First-principles data

Formula, Space group, System, Theory, Result
rhombohedral YFe3, R-3m, "biaxial ε∥ = -2.4%, (0001) plane", PBE, strain normal to the (0001) plane 1.633 %
trigonal BaGaGeH, P3m1, -, PBE, volume 22 Å³/atom